| Formula | Symmetry | Case | Method | Remark | Result |
|---|---|---|---|---|---|
| niobium silicide NbSi2 | No. 180 | W_Nb center, chemical potentials bounded by the elemental phases or spontaneous vacancy formation, competing compounds not considered | r²SCAN | not checked against measurements | W impurity formation energy in the Nb-rich limit, referenced to bulk W 0.89 eV; W impurity formation energy in the Si-rich limit, referenced to bulk W -0.72 eV |
| fluorinated monoclinic-phase HfO2(-111) in a rearranged configuration with surface fluorine, at an adsorbed HF loading of 6.1/nm² | - | A = 1.31 nm² per surface cell | r²SCAN+rVV10 | a rebuilt layer, which a real surface needn't reach; from a provisional projection | mean ICOHP prior to modification of the retained back-bonds to F and O neighbours, for surface Hf later bound to 2 newly introduced F -3.85 eV; mean back-bond ICOHP after the modification step for surface hafnium bearing 2 added F (intact bonds to fluorine and oxygen only) -3.79 eV |
| complex of Hf(CH3)3F with Al(CH3)2F formed when Hf(CH3)2F2 and Al(CH3)3 exchange ligands in the gas phase | - | spin multiplicity 1 | PBE0-D3(BJ)//ωB97X-D3(BJ) | not checked against measurements | ΔH(298 K) relative to separated reactants -71.3 kJ/mol |
| amorphous InGaZnO4 (cooled at 3 K/ps) | - | In atom (neighbours O at 2.14, 2.18, 2.19, 2.41 and 2.43 Å; H at 1.78 Å; nearest metal Ga at 3.20 Å; 1.78 Å from the defect) at an O vacancy holding one H (charge -1; as H on metal; the missing O was bonded to 1 In, 1 Ga and 1 Zn; nearest metals Zn at 1.7 Å, In at 2.0 Å, Ga at 2.6 Å, Ga at 3.4 Å and Ga at 3.6 Å) | HSE06 ΔSCF on r²SCAN geometries | not checked against measurements; a learned potential made the glass; metals trap two of the electrons, and in HSE06 such forms are almost never as stable as charge +1; without the cell's charged background, about 0.2 eV higher per unit of positive charge | ΔE_B(In 3d) with respect to the pristine-film In average 0.23 eV |
| pristine bixbyite-type In2O3(111) | - | N atom (bonded to 2 C and Hf, and to In of the surface; one of 2 alike) of intact adsorbed Hf(NMe2)4, θ = 0.56 nm⁻² | PBEsol ΔSCF on r²SCAN+rVV10 geometries | not checked against measurements | N 1s BE shift from N attached to 2 C and one Hf in TDMAHf vapor 0.72 eV |
| amorphous InGaZnO_x (In/Ga/Zn molar ratio 3/2/1) | - | O atom (bonded to 3 In and 1 Zn; 2.89 Å from the defect) at an O vacancy (charge 0; the missing O was bonded to 2 In, 1 Ga and 1 Zn; nearest metals Zn at 1.5 Å, Ga at 1.7 Å, In at 2.2 Å, In at 2.7 Å and In at 3.2 Å) | r²SCAN | such values missed their lab check; a learned potential made the glass | electric quadrupole coupling constant C_Q of the O-17 nucleus -1.83 MHz; EFG asymmetry parameter η 0.73 |
| ZrO2 (polar orthorhombic Pca2₁) doped with Ca on 6.25% of the cation sublattice and charge-balanced by vacancies on 3.12% of O sites | - | 0% biaxial strain relative to the polar phase's (111) plane, lowest-energy orientation for this phase, one Zr30Ca2O62 SQS cell | HSE06 on r²SCAN+rVV10 geometries | not checked against measurements; the polar phase is strongly distorted; the best-oriented polar phase is strongly distorted | energy relative to the polar o-phase (Pca2_1) film 0.0 meV per formula unit |
| planar-constrained hexagonal h-ZnO with 25% of the cations replaced by Be | - | in-plane cell vectors of the wurtzite phase's (0001) plane scaled by -2% biaxial strain, one special quasi-random Zn36Be12O48 cell | HSE06 on r²SCAN+rVV10 geometries | not checked against measurements | energy difference from the wurtzite film, E − E_film(wurtzite) 264.3 meV per formula unit |
| amorphous SiO2 slab bearing 4.1 OH per square nanometer of surface | - | band of the C-C stretch of CH3 bonded to C (mixed with the N-C stretch of CH2 bonded to C and N; the lower in wavenumber of 2 such; one mode per cell) at the reacting site before the step (O)2Hf(NEtMe)2* + H2O → (O)2Hf(NEtMe)(OH)* + HNEtMe (earlier: Hf(NEtMe)4 binds at O-H and loses NEtMe as HNEtMe, then the grafted group loses NEtMe as HNEtMe to another O-H), A_cell = 1.5 nm² | r²SCAN+rVV10 | not checked against measurements; one small patch, and a learned potential made the glass | infrared intensity per cell for polarization perpendicular to the surface 0.7 km/mol |
| β-phase Si3N4 (0001) surface with areal densities of 6.0 NH2/nm² and 6.0 NH/nm² | - | band of the scissor of NH2 bonded to Si (the lower in wavenumber of 2 such; 2 modes per cell) at the reacting site after the step Ru(chd)(CO)3 → Ru(chd)(CO)2* + CO (chd = 1,3-cyclohexadiene), A_cell = 1.5 nm² | r²SCAN+rVV10 | such values missed their lab check in r2SCAN+rVV10; the product may have lower forms | ω_harm (intensity-weighted mean) 1530 1/cm; ω_harm (D in place of H) 1155 1/cm |
| N at an O vacancy near the interface of amorphous Al2O3 with ZnO(11-20) | - | within ZnO, 0.5 Å from interface no. 1 | HSE06 | one site in one model | total spin magnetic moment (q = 0) 1 Bohr magnetons; nearest-neighbour distance of the N atom (N–Al), q = 0 1.898 Å; intrinsic atomic orbital charge, N atom, q = 0 -1.17 e; max. Hirshfeld spin per atom (N, q = 0) 0.67 Bohr magnetons |
| gaseous BMe2(NiPr2)⁺ | - | doublet, cation of: (diisopropylamino)dimethylborane | ωB97X-D3(BJ) | - | net Hirshfeld charge on the B atom 0.24 e; q_Hirshfeld per Me ligand 0.03 e; q_Hirsh(NiPr₂) 0.69 e; Hirshfeld spin density on B 0.03; Hirshfeld spin population of each methyl group bound to the central atom 0.04; Hirshfeld spin population of the diisopropylamide ligand 0.89 |
| amorphous InGaZnO_x (In/Ga/Zn molar ratio 10/1/1) | - | Ga atom (with a share of the trapped electrons; neighbours O at 1.89, 1.94, 1.98 and 2.06 Å; nearest metal In at 2.71 Å; 2.72 Å from the defect) at an O vacancy holding one H (charge -1; as H on metal; the missing O was bonded to 4 In; nearest metals In at 2.0 Å, In at 2.5 Å, In at 2.5 Å, Ga at 2.7 Å and In at 3.2 Å) | HSE06 ΔSCF on r²SCAN geometries | not checked against measurements; a learned potential made the glass; it may ionize in a larger cell; metals trap two of the electrons, and in HSE06 such forms are almost never as stable as charge +1; includes a lasting rearrangement of the glass; without the cell's charged background, about 0.2 eV higher per unit of positive charge | ΔE_B(Ga 2p) with respect to the pristine-film Ga average -0.40 eV |
| tantalum silicide TaSi2 | No. 180 | Cr diffusion by exchange with a vacancy, substituting for Ta, as a complex with a vacant Ta site | r²SCAN | - | Bader charge on Cr at the saddle point 0.60 e; m_Cr at the TS 1.62 Bohr magnetons; relaxation volume ΔV_rel at the transition state -1.8 Å^3; minimum Cr-Si distance at the transition state 2.43 Å |
| gas-phase reaction Ni(CH2CHCH2)Cp → NiHCp + CH2CCH2 | - | - | transition-state theory on CCSD(T)//PBE0-D3(BJ) with Lindemann falloff | the same calculation in ωB97M-V missed its lab check on main-group rates; the saddle lies below the separated products; a large T1 diagnostic; the program warned about an electronic state; a bond opens before this saddle, over an unknown barrier; the products need a change of spin | log10 of the upper limit to the rate constant in s⁻¹ at 300 °C in 100 Pa of N2 -8.2 |
| the intermediate in the aqueous cleavage of the Si-B bond of SiH2(OH)-BH3⁻ (a cluster model of boron-doped silicon) by water (helped by H3PO4) | - | 3 further explicit waters, etchant at 1 mol/L, direct path with no adduct; at this point: with the bond whole | ωB97M-V/SMD//B3LYP-D4 | - | WBI of the Si–B bond to the leaving group 0.37; charge of the central Si in Knizia's intrinsic atomic orbital scheme 1.25 e; partial charge on the leaving boron from intrinsic atomic orbital analysis -0.34 e |
| zirconium nitride ZrN | No. 225 | In_N center, chemical potentials bounded by the elemental phases or spontaneous vacancy formation, competing compounds not considered | PBEsol on r²SCAN geometries | not checked against measurements | In impurity formation energy in the Zr-rich limit, referenced to bulk In 6.87 eV; In impurity formation energy in the N-rich limit, referenced to bulk In 9.84 eV |
| gas-phase dissociative ionization e⁻ + MnCp(CO)(PH3) → Mn(CO)(PH3)⁺ + Cp + 2 e⁻ | - | - | PBE0-D3(BJ)//ωB97X-D3(BJ) | not checked against measurements; a ground state's spin is unsure | minimum energy thermochemically required for the reaction at 0 K 9.10 eV |
| Ru2Al3 | I4/mmm | free-standing 1.31 nm thick (110) film, 6 atomic layers | r²SCAN | - | g(E_F), electronic density of states per atom at the Fermi level 0.481 states/(eV atom) |
| short-circuited TiN(001)/KNbO3(001)/TiN(001) heterostructure with KNbO3 in the tetragonal P4mm phase | - | 17 cation planes thick, ending in KO, rock-salt TiN strained to fit the film, started as one domain, polarity named as it started | TASK on r²SCAN+rVV10 geometries | the same calculation in HSE06 missed its lab check; the electrode is strained by up to 6.0%; the film split into two opposed domains, so its polarization and field are only means; carriers spilled into the film in r2SCAN+rVV10, so barriers and fields reflect a pinned band edge, not the interface; rough, as the potential in the film isn't linear | E_C − E_F at the interface that the polarisation points away from -0.46 eV; Schottky barrier for electrons Φ_Bn (P toward the contact) -0.44 eV; E_F − E_V at the interface that the polarisation points away from 2.87 eV; hole barrier Φ_h at the interface with positive bound polarization charge 2.85 eV |
| bare Rh(111) | - | C atom (in C5H7O2; bonded to 3 H and C; one of 2 alike) of the adsorbed product of the step Cu(acac)2 → Cu(acac)* + acac*, coverage 1.01 per nm² | RPBE ΔSCF on r²SCAN+rVV10 geometries | its lab check passed, but had no case like this; the product may have lower forms | C 1s binding energy (referenced to the Fermi level, calibrated to one measured line) 284.09 eV |
| SiHCl2 adsorbed at Ni/Si-terminated NiSi(111) with 0.6 nm⁻² of pre-adsorbed iPr-dad | - | 1.54 nm² cell, iPr-dad: 1,4-diisopropyl-1,4-diazabutadiene | optB88-vdW//rev-vdW-DF2 | the same calculation in rev-vdW-DF2 missed its lab check on clean surfaces; the clean surface's cell may differ in width | weakening of adsorption relative to the clean surface (positive if weaker) -0.19 eV |
| hydroxylated α-Al2O3(1-102), with 4.1 terminal OH and 4.1 bridging OH per nm² | - | etch step *Al + *OH + HCl(g) → *Al-Cl + H2O(g) (HCl turning OH into H2O), 1.22 nm² cell | r²SCAN+rVV10 | - | new Al-Cl bond length in the product 2.24 Å |
| pre-reactive complex for gas-phase ligand exchange between Hf(CH3)I3 and Al(CH3)3 to form Hf(CH3)2I2 and Al(CH3)2I | - | spin multiplicity 1 | ωB97X-D3(BJ) | - | MBO of the extra C–Al bond between the two reactants 0.71; total Hirshfeld charge of the reactant 1 fragment -0.11 e |
| aqueous cleavage of the Ge-Ge bond of Ge(OH)3-GeH3 (a cluster model of germanium) by acid hydrolysis with H3O⁺ | - | plus 3 explicit H2O, etchant conc. 1 M, proceeding associatively | r²SCAN-D4/SMD//B3LYP-D4 | this method missed its lab check; in ωB97M-V/SMD it lies below a neighboring minimum, so is no barrier from that side; probably too high, as the hydronium must stay beside the bond | ΔG(separated reactants → TS3) at 25 °C with 2 H transfers in TS3 169.6 kJ/mol |
| GaN(10-10) fully covered with Ga-NH2 and N-H groups (one NH2 per top Ga, one H per top N) | - | Hf atom (in C6H18HfN3; bonded to 3 N, and to 2 N of the surface) of the adsorbed product of the step N-H* + Hf(NMe2)4 → N-Hf(NMe2)3* + HNMe2, θ = 1.01 nm⁻² | r²SCAN ΔSCF on r²SCAN+rVV10 geometries | its lab check passed, but had no case like this; its calibration, in a metal, may not carry over; the product may have lower forms; less sure for a transition metal in a compound | Hf 4f7/2 BE (vs. E_vac of the adsorbate-free surface, one-point calibration to experiment) 19.04 eV |
| a-In-Zn-O (cation ratio In:Zn = 1:3) | - | Zn atom (with a share of the trapped electrons; neighbours O at 1.98, 2.05 and 2.10 Å; nearest metal Zn at 2.45 Å; 4.29 Å from the defect) at interstitial H (charge -1; as a hydroxyl; nearest metals Zn at 2.4 Å, Zn at 2.4 Å, Zn at 2.7 Å, Zn at 2.8 Å and Zn at 2.9 Å) | r²SCAN ΔSCF | not checked against measurements; a learned potential made the glass; it may ionize in a larger cell; metals trap two of the electrons, and in HSE06 such forms are almost never as stable as charge +1; includes a lasting rearrangement of the glass; without the cell's charged background, about 0.2 eV higher per unit of positive charge | ΔE_B(Zn 2p) with respect to the pristine-film Zn average -0.08 eV |
| HfZrO4 | Pc | Al on Hf's site next to Ti on Hf's site, polar orthorhombic phase, Hf and Zr in alternate (001) planes, charge -1 | r²SCAN | - | mean Bader charge on 2 O atoms at 2.9 Å from the defect centre -1.30 e; net Bader charge of one oxygen atom located 3.2 Å from the centre of the defect -1.41 e; mean Bader charge on 2 O atoms at 3.5 Å from the defect centre -1.29 e; O QTAIM charge (single atom, 3.7 Å from the defect centre, lower-valued of 2 site types there) -1.39 e; partial charge q from Bader analysis of one O atom 3.7 Å away from the defect center, the higher in signed value of 2 types there -1.26 e; net Bader charge of one hafnium atom located 4.3 Å from the centre of the defect 2.64 e |
| transition state 4 for HF2⁻-mediated Si-O bond scission in SiF3-OSi(OH)3, a cluster model of SiO2, in aqueous solution | - | 4 further explicit waters, etchant at 1 mol/L, associative path; at this point: Si-O breaks | B3LYP-D4/C-PCM | - | Si–O distance to the leaving group 3.143 Å; modulus of the imaginary frequency ω_i 40 1/cm |
| third transition state in the aqueous cleavage of the Si-Si bond of Si(SiH3)(SnH3)(OH)-SiH3 (a cluster model of SiGeSn) by HF2⁻ | - | 3 further explicit waters, etchant at 1 mol/L, associative path; at this point: H transfer | B3LYP-D4/C-PCM | - | length of the Si–Si bond to the leaving group 4.231 Å; modulus of the imaginary frequency ω_i 295 1/cm |
| one additional Br atom incorporated in an amorphous Ti35Si22N43 matrix | - | in one cell, at the most stable site, with nearby atoms Ti 2.57, Ti 2.61, Ti 2.70, Ti 2.73, N 2.76, Ti 2.87, N 2.92 Å away | r²SCAN | a most stable site has a host atom moved to another place, and a lower one may have been missed; a learned potential made the glass | ω_min of the three Br vibrational modes in the frozen-host approximation 142 1/cm; frequency of the second-lowest of the three bromine vibrational modes with the host held fixed 176 1/cm; bromine vibrational wavenumber in the fixed host (highest of three modes) 200 1/cm |
| a-In-Ga-O (cation ratio In:Ga = 1:2) | - | O atom (bonded to 1 In and 2 Ga; 2.82 Å from the defect) at interstitial H (charge +1; as a hydroxyl; nearest metals Ga at 2.4 Å, In at 2.8 Å, Ga at 2.8 Å, In at 3.0 Å and Ga at 3.1 Å) | HSE06 on r²SCAN geometries | such values missed their lab check; a learned potential made the glass | electric quadrupole coupling constant C_Q of the O-17 nucleus 5.70 MHz |